Simulation summary

* triclinic iron pyroborate (space group P$\bar{1}$): r2SCAN formation energy per atom -1.99 eV/atom
* B2 LaHg: PBE formation energy per atom -0.51 eV/atom
* monoclinic LiAuO$_2$ (space group C2/m): r2SCAN+rVV10 formation energy per atom -0.96 eV/atom
* cubic Mg$_2$RhPb (space group F$\bar{4}$3m): r2SCAN formation energy per atom -0.15 eV/atom
* tetragonal cobalt chromate (space group I$\bar{4}$): r2SCAN formation energy per atom -1.58 eV/atom
* trigonal Cs$_3$KV$_2$O$_6$F$_2$ (space group P$\bar{3}$m1): r2SCAN+rVV10 formation energy per atom -2.69 eV/atom
* trigonal La$_4$PtO$_5$ (space group P$\bar{3}$m1): PBE formation energy per atom -2.97 eV/atom
* hexagonal ErCuGe (space group P6$_3$mc): r2SCAN formation energy per atom -0.77 eV/atom
* rhombohedral Li$_6$BN$_3$ (space group R$\bar{3}$): r2SCAN formation energy per atom -0.65 eV/atom
* hexagonal SmCd$_3$ (space group P6$_3$/mmc): r2SCAN formation energy per atom -0.30 eV/atom
* hexagonal PbCdSe$_2$ (space group P6$_3$mc): r2SCAN+rVV10 formation energy per atom -0.65 eV/atom
* monoclinic BaThI$_6$ (space group C2): r2SCAN formation energy per atom -1.64 eV/atom
* cubic EuRe$_2$ (space group Fd$\bar{3}$m): r2SCAN formation energy per atom 0.21 eV/atom
* tetragonal Na$_2$Mo$_5$O$_4$N$_5$ (space group P4/mmm): PBE formation energy per atom -0.92 eV/atom
* NaBa2RhO6 (space group Fm-3m): PBEsol formation energy per atom -1.69 eV/atom
* trigonal PtSn$_2$S$_6$ (space group P$\bar{3}$1m): r2SCAN+rVV10 formation energy per atom -0.52 eV/atom